DFT results

PdIr2Zr (space group P4/mmm, no. 123) by PBEsol → lowest zone-centre optic mode frequency (negative when imaginary) 128.9 1/cm, phonon-induced electrical resistivity parallel to the basal plane at room temperature 9.961 μΩ-cm, c-axis electron-phonon resistivity at room temperature 11.76 μΩ-cm, total EPC strength λ 0.285, electronic MFP λe (T = 300 K) 10.33 nm
Rb2PdS2 (space group Immm), on the lattice of K2PdS2 by HSE06 → theoretical Eg (direct) 2.882 eV
SnTiSr2O6 (space group C2/m, no. 12) by PBEsol → lowest zone-centre optic mode frequency (negative when imaginary) 60.90 1/cm
In4P3As (space group P3m1, no. 156) by r2SCAN → volume per atom 26.4 Å³ per atom